Computed values

Crystal & Space group & Case & Theory & Result \\
\hline
D022 Ni3V & - & - & r²SCAN+rVV10 & in-plane ρλ product 12.51 10⁻¹⁶ Ω m²; c-axis resistivity scaling figure of merit (ρ_0λ) 11.33 10⁻¹⁶ Ω m² \\
ZrTi2InC & P4/mmm & - & GGA-PBEsol & in-plane ρλ product 17.67 10⁻¹⁶ Ω m²; c-axis resistivity scaling figure of merit (ρ_0λ) 13.93 10⁻¹⁶ Ω m²; Poisson's ratio (Voigt–Reuss–Hill average) 0.256; polycrystalline longitudinal sound velocity 6.477 km/s; transverse acoustic velocity v_T in polycrystalline form 3.709 km/s; Debye temperature (elastic) 485.9 K \\
CuNiAgTa & I-4m2 & - & GGA-PBEsol & in-plane ρλ product 13.29 10⁻¹⁶ Ω m²; c-axis resistivity scaling figure of merit (ρ_0λ) 15.60 10⁻¹⁶ Ω m² \\
Sr3Zn & P4/mmm & - & GGA-PBEsol & in-plane ρλ product 24.23 10⁻¹⁶ Ω m²; c-axis resistivity scaling figure of merit (ρ_0λ) 22.14 10⁻¹⁶ Ω m² \\
MoP & P-6m2 & - & r²SCAN & in-plane ρλ product 13.19 10⁻¹⁶ Ω m²; c-axis resistivity scaling figure of merit (ρ_0λ) 9.170 10⁻¹⁶ Ω m² \\
IrCu2Al & I4/mmm & on the lattice of NiCu2Al & r²SCAN & in-plane ρλ product 9.865 10⁻¹⁶ Ω m²; c-axis resistivity scaling figure of merit (ρ_0λ) 6.380 10⁻¹⁶ Ω m² \\
Sr2IrZn & R3m & - & GGA-PBEsol & in-plane ρλ product 17.47 10⁻¹⁶ Ω m²; c-axis resistivity scaling figure of merit (ρ_0λ) 16.02 10⁻¹⁶ Ω m²; Poisson's ratio (Voigt–Reuss–Hill average) 0.320 \\
ScMgS2 & R-3m & - & r²SCAN & in-plane ρλ product 12.38 10⁻¹⁶ Ω m²; c-axis resistivity scaling figure of merit (ρ_0λ) 35.75 10⁻¹⁶ Ω m² \\